We ran r²SCAN on NaSi2BO6 [C2/c, no. 15] and found that its electron effective mass at 12° from the c axis is 0.51 mₑ, its effective electron mass in the b direction is 0.54 mₑ and its electron mass in a direction 12° away from the perpendicular to the b–c plane is 0.58 mₑ.

When Ca3Cd4ZnO8 [C2/m, no. 12] is calculated with r²SCAN, the electron m* at 17° relative to the a–b plane normal is 0.28 mₑ and the electron effective mass perpendicular to that direction is 0.27 mₑ.

When C6H6NO8PrS [P-1, no. 2] is calculated with r²SCAN+rVV10, the electron effective mass at 5° from the c axis is 2.6 mₑ and the electron effective mass along a direction 21° from [1−10] is 25 mₑ.

When C24H34O14 [P-1] is calculated with r²SCAN+rVV10, the electron m* at 11° relative to the a–b plane normal is 1.5 mₑ, the electron effective mass at 15° from the a axis is 6.0 mₑ and the electron effective mass m* along a direction tilted 15° from the reciprocal axis b* is 15 mₑ.

When LiTlZrF6 [P-31c, no. 163] is calculated with r²SCAN, the ab-plane effective electron mass is 1.7 mₑ and the effective mass of electrons along the crystallographic c axis is 2.4 mₑ.

When nickel nitrate [Pmn21, no. 31] is calculated with r²SCAN+U, the effective mass of electrons along the crystallographic c axis is 9.3 mₑ, the effective electron mass in the b direction is 22 mₑ and the electron effective mass along [100] is 32 mₑ.

We ran r²SCAN on K2S2O6 [P321] and found that its ab-plane effective electron mass is 3.1 mₑ and its effective mass of electrons along the crystallographic c axis is 1.5 mₑ.

We ran r²SCAN+U on Rb3UCl6 [P21/c, no. 14] and found that its electron effective mass at 2° from the c axis is 0.84 mₑ, its electron mass in a direction 2° away from the perpendicular to the b–c plane is 0.89 mₑ and its effective electron mass in the b direction is 0.90 mₑ.

When Cs2Pb2BrCl5 [Amm2] is calculated with r²SCAN+rVV10, the electron effective mass along [100] is 0.13 mₑ, the effective electron mass in the b direction is 0.89 mₑ and the effective mass of electrons along the crystallographic c axis is 1.1 mₑ.

When NaMnAsO4 [Pnma, no. 62] is calculated with r²SCAN+U, the effective mass of electrons along the crystallographic c axis is 0.42 mₑ, the electron effective mass along [100] is 0.45 mₑ and the effective electron mass in the b direction is 0.45 mₑ.

We ran r²SCAN on LiBaGaN2 [C2/m, no. 12] and found that its effective electron mass in the b direction is 0.18 mₑ, its electron effective mass at 2° from the a axis is 0.30 mₑ and its electron m* at 2° relative to the a–b plane normal is 0.50 mₑ.

When Cu2Ga2Se3S [C2, no. 5] is calculated with r²SCAN, the electron effective mass at 10° from the a axis is 0.11 mₑ, the electron m* at 10° relative to the a–b plane normal is 0.12 mₑ and the effective electron mass in the b direction is 0.12 mₑ.

We ran r²SCAN on Tb3CrSe6 [Pnnm, no. 58] and found that its effective mass of electrons along the crystallographic c axis is 0.28 mₑ, its electron effective mass along [100] is 0.55 mₑ and its effective electron mass in the b direction is 0.56 mₑ.

We ran r²SCAN on Cs3Rb3Zn2O5 [Cm, no. 8] and found that its electron effective mass along a direction 10° from [101] is 0.39 mₑ, its effective electron mass in the b direction is 0.40 mₑ and its electron effective mass along a direction 8° from [10−1] is 0.50 mₑ.

When Li2O2 [R3m] is calculated with r²SCAN, the ab-plane effective electron mass is 2.5 mₑ and the effective mass of electrons along the crystallographic c axis is 0.39 mₑ.

We ran r²SCAN on BaWN3 [P1, no. 1] and found that its electron effective mass at 3° from the a axis is 0.61 mₑ, its electron effective mass along a direction 9° from [011] is 2.4 mₑ and its electron effective mass along a direction 11° from [01−1] is 28 mₑ.